{"formula": "bare amorphous InGaZnO₄ surface", "case": "etch step HCl(g) → Cl (on 2 Zn) + H (on 1 O) (HCl splitting its H-Cl bond, starting over Ga and O), surface area of 1.16 nm² per cell", "xc": "ωB97M-V//r2SCAN+rVV10", "remark": "not checked against measurements; one patch of a glass that a learned potential made", "adsorption energy E_ads prior to reaction, with negative values for exothermic adsorption [eV]": -0.43, "ΔE_rxn (separated reactants → product) [eV]": -2.66}
{"formula": "otherwise adsorbate-free Ge(001)-2×1 at −1.5% in-plane strain", "case": "reaction PH2* → PH* + H* (decomposition of an adsorbed fragment; the group's H moves to a surface Ge atom that is two bonds from its site, and its P atom bonds to a surface Ge atom that is two bonds from its site) at the two atoms of one dimer (Ge-PH2 and Ge-H), A = 2.48 nm² per surface cell", "xc": "transition-state theory on r2SCAN+rVV10", "remark": "this method missed its lab check on barriers; a state with two lone dangling bonds may have a lower, spin-polarized form; its electronic state is in doubt; the path was followed in a higher electronic state", "log10(k/s⁻¹) at 300 °C": 1.0, "log10(k/s⁻¹) at 400 °C": 2.8, "log10(k/s⁻¹) at 500 °C": 4.2}
{"formula": "α-cristobalite SiO2(101) with 4.9 single silanols per nm²", "case": "reaction O-Hf(NEtMe)3* + MeNH2 → O-Hf(NHMe)(NEtMe)2* + HNEtMe (co-reactant's ligand exchange; following O-H* + Hf(NEtMe)4 → O-Hf(NEtMe)3* + HNEtMe; the grafted Hf is bonded to one O and one OH of the surface), 1.63 nm² cell", "xc": "rev-vdW-DF2//r2SCAN+rVV10", "remark": "not checked against measurements; includes a rearrangement after desorption; other bonds change too", "desorption energy E_des (gaseous product) [eV]": -0.45}
{"formula": "the reaction C2* → 2 C* on Al/Rh-terminated RhAl(110)", "xc": "r2SCAN+rVV10//rev-vdW-DF2", "remark": "the same calculation in rev-vdW-DF2 missed its lab check; only an estimate, as no saddle converged", "energy barrier for the surface reaction from the adsorbed initial state [eV]": 3.04}
{"formula": "HfSiO₄ with an amorphous structure", "case": "reaction Si-O + H2 → Si-H + H-O of one molecule with one Si-O bond, lowest of all such bonds tested", "xc": "r2SCAN+rVV10", "remark": "barely checked against measurements; a learned potential made the glass; probably about 0.2 eV too low, to judge by coupled cluster on molecules; the search is unsure in glasses with a metal; the attacked bond doesn't fully break", "relative TS energy ΔETS (w.r.t. the gas-phase reactant and guest-free glass) [eV]": 1.46}
{"formula": "reaction Ni(CH3CH(CH2)NC(CH3)NCH(CH3)CH3)(iPr-amd)* → Ni(iPr-amd)* + CH3CH(CH2)NC(CH3)NCH(CH3)CH3* on Al/Ni-terminated NiAl(110)", "case": "iPr-amd: N,N'-diisopropylacetamidinate", "xc": "r2SCAN+rVV10//rev-vdW-DF2", "remark": "the same calculation in rev-vdW-DF2 missed its lab check", "energy barrier for the surface reaction from the adsorbed initial state [eV]": 0.26}
{"formula": "amorphous Al₂O₃ with 7.2 OH/nm²", "case": "MoO2Cl2 adsorbed on a full inhibitor layer of 1,2-ethanedithiol (bound by ethanedithiol + OH* → C2H5S2* + H2O; 2.7 per nm²), less one molecule per cell,, 1.11 nm² slab cell, gas phase at 10 Pa", "xc": "transition-state theory on r2SCAN+rVV10", "remark": "not checked against measurements; one patch of a glass that a learned potential made; the slab has a lower form; with estimated vibrations", "log10 of the equilibrium fractional coverage by the intact molecule at 400 °C, ignoring reactions": -3.7}
{"formula": "the aqueous conversion of [Al(C3H5O3)(H2O)4]²⁺ (octahedral, singlet, ligand bound by 1 alcohol OH and 1 carboxyl O, protonated at coordinated alcohol O) to [Al(C3H5O3)(H2O)5]²⁺ (octahedral, singlet, ligand bound by 1 carboxyl O, protonated at alcohol O)", "case": "balanced by liquid water; ligand, in any protonation state: L-lactate", "xc": "LC-ωPBE-D3(BJ)/SMD//B3LYP-D4 with no outer waters", "remark": "not checked against measurements", "change in standard Gibbs free energy at 25 °C [kJ mol⁻¹]": 25.3}
{"formula": "loss of S⁻ from ReS₂ on gas-phase electron attachment to leave neutral ReS", "xc": "r2SCAN-D4//ωB97X-D3(BJ)", "remark": "not checked against measurements; a ground state's spin is unsure", "Eth (thermochemical, 0 K) [eV]": 3.15}
{"formula": "polar orthorhombic (Pca21) Hf0.5Zr0.5O2 with Ge on 6.25% of the cation sites and uncompensated vacancies on 1.56% of the O sites", "case": "stress-free, one quasi-random Hf15Zr15Ge2O63 cell", "xc": "DFT-r2SCAN", "remark": "not checked against measurements", "average clamped static dielectric constant": 24.4, "direction-averaged optical permittivity": 4.88, "static relative permittivity εr along the long axis a at constant strain": 21.3, "static dielectric constant along b at fixed strain": 25.8, "static k value along the polar c axis at fixed strain": 25.9}
{"formula": "a-In–Ga–Zn–O with cation ratio In:Ga:Zn = 4:1:1", "case": "In atom (bonded to 6 O at 2.13 to 2.47 Å), quenched structure 1, no defects", "xc": "LAK on r2SCAN geometries", "remark": "such values missed their lab check, which had only other elements; a learned potential made the glass; the sign means little, as η is near 1", "C_Q(¹¹⁵In) [MHz]": 167}
{"formula": "2×1-reconstructed Si(100) slab with both atoms of every dimer singly Cl-terminated", "case": "C atom (in C8H24N4Zr; bonded to 3 H and N; one of 8 alike) of reacted Zr(NMe2)4 (split into C6H18ClN3Zr (with Cl from the slab, with no bond to the surface) and C2H6N (on Si)), coverage = 0.85/nm2", "xc": "r2SCAN on r2SCAN+rVV10 geometries", "remark": "other products may be lower", "C Bader charge (ground state) [e]": 0.44, "final-state partial charge on C from Bader analysis, including the charge of the core hole [e]": -0.75, "Bader electrons gained by the adsorbate upon core-hole creation (overestimates the charge transfer)": 0.13, "peak-to-peak variation of the initial-state carbon 1s shift among like atoms [eV]": 0.58}
{"formula": "the reaction CH3CH* → CH3* + CH* on Ni/Si-terminated NiSi(111)", "xc": "harmonic transition-state theory on r2SCAN+rVV10//rev-vdW-DF2", "remark": "the same calculation in rev-vdW-DF2 missed its lab check on barriers", "200 °C forward rate constant, log10(k/s⁻¹)": -7.9, "300 °C forward rate constant, log10(k/s⁻¹)": -4.2, "400 °C forward rate constant, log10(k/s⁻¹)": -1.7, "log10 kb (s⁻¹ per site, unit coverages) at 300 °C": -10.3}
{"formula": "In-Ga-O in the amorphous phase (In:Ga at. ratio 1:1)", "case": "O atom (bonded to 2 In and 1 Ga; 2.73 Å from the defect) at an O vacancy (charge +2; the missing O was bonded to 1 In and 3 Ga; nearest metals In at 2.0 Å, Ga at 2.3 Å, Ga at 2.5 Å, Ga at 2.6 Å and Ga at 2.9 Å)", "xc": "DFT-r2SCAN", "remark": "not checked against measurements; a learned potential made the glass; without the cell's charged background, about 0.2 eV higher per unit of positive charge; with the core hole its sign may differ", "initial-state O 1s core-level shift (CLS) from the mean O binding energy in the defect-free film [eV]": -0.27, "change in the atom's initial-state O 1s binding energy on introducing the defect [eV]": 0.02}
{"formula": "cubic wolfram (W)", "sg": "Im3̄m", "case": "1/2[11̄1](110) slip, 3% compressive strain normal to the plane, including the work done against the constant normal stress", "xc": "DFT-r2SCAN", "Burgers vector magnitude of the slip [Å]": 2.744}
{"formula": "the reaction SiH2Br2* → SiH2Br* + Br* on Si-terminated NbSi2(10-12)", "xc": "RPBE//rev-vdW-DF2", "remark": "not checked against measurements", "ΔE_rxn (species adsorbed separately) [eV]": -0.74}
{"formula": "a-In–Ga–Zn–O with cation ratio In:Ga:Zn = 2:1:1", "case": "O atom (bonded to 2 In and 1 Ga at 1.80 to 2.20 Å), quenched structure 2, no defects", "xc": "HSE06 on r2SCAN geometries", "remark": "such values missed their lab check; a learned potential made the glass", "¹⁷O quadrupolar coupling constant C_Q [MHz]": 5.00}
{"formula": "single Cu adatom on the Mo_0.75Co_0.25 top layer of Mo(110)", "xc": "transition-state theory on r2SCAN+rVV10 with PBEsol's prefactor", "remark": "not checked against measurements; the added element's arrangement is assumed; the prefactor is assumed, and may be tenfold off", "site-exchange rate per path with a top-layer atom, 25 °C [s⁻¹]": 2.5e-11, "site-exchange rate per path with a top-layer atom, 100 °C [s⁻¹]": 1.1e-06, "site-exchange rate per path with a top-layer atom, 250 °C [s⁻¹]": 0.20, "site-exchange rate per path with a top-layer atom, 400 °C [s⁻¹]": 170}
{"formula": "cubic copper (Cu)", "sg": "Fm3̄m", "case": "O in an interstitial position, lowest-energy site, O coordinated by 6 Cu, relative to gas-phase O₂", "xc": "r2SCAN+rVV10 on rescaled r2SCAN geometries", "remark": "the same calculation in r2SCAN missed its lab check on heats of solution", "E_sol (no ZPE) [eV]": 0.05, "zero-point-corrected dissolution energy (zero-point term from r²SCAN) [eV]": 0.07}
{"formula": "free pair of neutral oxygen and antimony atoms", "case": "lowest electronic state found, unrestricted calculation", "xc": "scalar-relativistic r2SCAN", "⟨S²⟩ value at R = 1.1 Å": 0.76, "⟨S²⟩ value at R = 1.2 Å": 0.76, "⟨S²⟩ value at R = 1.3 Å": 0.76, "⟨S²⟩ value at R = 1.4 Å": 0.76, "⟨S²⟩ value at R = 1.5 Å": 0.76, "⟨S²⟩ value at R = 1.6 Å": 0.76}
{"formula": "cubic columbium (Nb)", "sg": "Im3̄m", "case": "substitutional Y on the Nb site at the maximum of the generalized stacking fault energy (GSFE) curve for 1/2[11̄1] slip on the (110) plane", "xc": "PBEsol on r2SCAN geometries", "remark": "not checked against measurements", "E_seg at the site nearest the fault plane, negative for binding [eV]": -0.514}
{"formula": "In-Zn-O in the amorphous phase (In:Zn at. ratio 1:3)", "case": "Zn atom (neighbours O at 1.89, 1.98, 2.03 and 2.06 Å; H at 1.98 Å; nearest metal Zn at 2.95 Å; 1.98 Å from the defect) at interstitial H (charge 0; as H on metal; nearest metals Zn at 1.8 Å, Zn at 2.0 Å, In at 2.3 Å, In at 3.0 Å and Zn at 3.1 Å)", "xc": "LAK on r2SCAN geometries", "remark": "a learned potential made the glass; the structure isn't a minimum in HSE06; the isotropic part lacks core polarization; this form is never the stable one in HSE06", "isotropic part of the ⁶⁷Zn hyperfine interaction [MHz]": -31.1, "smallest-magnitude principal value of the ⁶⁷Zn hyperfine tensor [MHz]": -23.7, "principal ⁶⁷Zn hyperfine coupling constant of intermediate magnitude [MHz]": -31.8, "largest-magnitude ⁶⁷Zn A-tensor principal component [MHz]": -37.8}
{"formula": "the gas-phase abstraction Ru(PhEt)(chd) + CH3 → Ru(cyclo[CH2CHCHCHCHCH])(PhEt) + CH4", "case": "PhEt: ethylbenzene, chd: 1,3-cyclohexadiene", "xc": "transition-state theory with Eckart tunneling on PW6B95-D3(BJ)//ωB97X-D3(BJ)", "remark": "not checked against measurements", "log₁₀[k∞(100 °C)/(cm³ molec⁻¹ s⁻¹)]": -16.3, "log₁₀[k∞(200 °C)/(cm³ molec⁻¹ s⁻¹)]": -15.8, "log₁₀[k∞(300 °C)/(cm³ molec⁻¹ s⁻¹)]": -15.4, "log₁₀[k∞(400 °C)/(cm³ molec⁻¹ s⁻¹)]": -15.1}
{"formula": "amorphous ZrO₂ sandwiched between two Pt(111) electrodes", "case": "Zr atom (bonded to 6 O at 2.06 to 2.14 Å; 5.0 Å into the amorphous ZrO2 from the electrode's outer plane) in a stack", "xc": "r2SCAN ΔSCF", "remark": "atoms' shifts narrowly missed their lab check; one small model of the interface; the shift's zero is unsure by a few tenths of an eV", "zirconium 3d binding energy minus its average over the amorphous ZrO₂ region 3 to 5.5 Å away from the metal [eV]": -0.25}
{"formula": "F occupying the oxygen site in amorphous 5:1:3 In-Ga-Zn oxide", "case": "at an O site with original Zn–O bonds of 1.91 and 1.98 Å and In–O bonds of 2.16 and 2.23 Å", "xc": "DFT-HSE06", "remark": "a learned potential made the glass; not checked against measurements; one site in one model", "trap depth Ec − Et (1+/1-) [eV]": -1.60}
{"formula": "gas-phase reaction MnF → Mn + F", "xc": "r2SCAN-D4//PBE0-D3(BJ)", "bond dissociation energy at 298 K (as an enthalpy) [kJ mol⁻¹]": 502.6}
{"formula": "adsorbate-free Si(001)-(2×1)", "case": "neutral Pb atom on Si's site, A = 2.36 nm² per surface cell", "xc": "RPBE//r2SCAN+rVV10", "remark": "r2SCAN+rVV10 missed its lab check", "segregation energy to the first (top) atomic layer from the 9th (negative = energetically favored) [eV]": -1.92, "E(layer 2) − E(layer 9) [eV]": -0.61, "segregation energy to the 3rd atomic layer from the 9th, between the dimer rows (negative = energetically favored) [eV]": -0.44, "E(layer 3, under a dimer row) − E(layer 9) [eV]": -0.26, "segregation energy to the 4th atomic layer from the 9th, between the dimer rows (negative = energetically favored) [eV]": -0.33, "ΔE(9→4) under a dimer row, negative when favorable [eV]": 0.03}
{"formula": "a-In–Ga–Zn–O with cation ratio In:Ga:Zn = 1:2:1", "case": "O atom (bonded to 1 In and 2 Ga at 1.87 to 2.09 Å), quenched structure 3, no defects", "xc": "DFT-r2SCAN", "remark": "such values missed their lab check; a learned potential made the glass", "¹⁷O quadrupolar coupling constant C_Q [MHz]": 4.97, "η (EFG)": 0.38}
{"formula": "electron-impact ion-pair formation from gas-phase SnH(SiH₃) giving Sn(SiH₃)⁺ and H⁻", "xc": "r2SCAN-D4//ωB97X-D3(BJ)", "remark": "not checked against measurements", "Eth (thermochemical, 0 K) [eV]": 9.09}
{"formula": "pristine MgO (100) facet", "case": "surface O atom (bonded to 5 Mg, and to In of the adsorbate; 0.2 Å above the adsorbate-free surface's top heavy atom) beside intact adsorbed InMe3, coverage = 0.71/nm2", "xc": "r2SCAN ΔSCF on r2SCAN+rVV10 geometries", "remark": "its lab check passed, but had no case like this", "O 1s XPS peak position on a binding-energy scale zeroed at the adsorbate-free surface's vacuum level and calibrated with one measured line [eV]": 534.18, "O 1s CLS relative to the substrate component [eV]": 0.31, "initial-state part of BE(O 1s) − BE(substrate O 1s) [eV]": 0.75, "final-state component of the O 1s CLS (referenced to the substrate line) [eV]": -0.44}
{"formula": "unsupported w-GaN(101̄0) film (P6_3mc, 6 cation layers)", "case": "double-sided adsorption, 1 NH₃ per side per (2×1) cell of 33 Å²", "xc": "LDA on r2SCAN+rVV10 geometries", "remark": "not checked against measurements", "surface formation energy (mean of both faces, relative to the crystal and free NH3 at 0 K) [J m⁻²]": 0.8, "energy with respect to bulk wurtzite (P63mc) and gas-phase NH₃ at 0 K [meV per cation]": 139.0, "average adsorption energy E_ads per NH₃ molecule, referenced to the clean slab (negative if favourable) [eV]": -2.283}
{"formula": "vacancy of oxygen at the 180-degree domain wall on (010) in polar orthorhombic (Pca21) HfO₂", "case": "tetragonal order reversed and polar layers in registry across the DW (local Pbca structure), defect charge +1, site (0.25, 0.25, 0.25) of the nonpolar reference cell, O site coordination 4, 1 defect/53 Å² of DW, DW propagation by O displacement across the cation plane", "xc": "LDA on r2SCAN+rVV10 geometries", "remark": "not checked against measurements", "DW migration barrier, defect-free, same wall area [eV]": 0.840}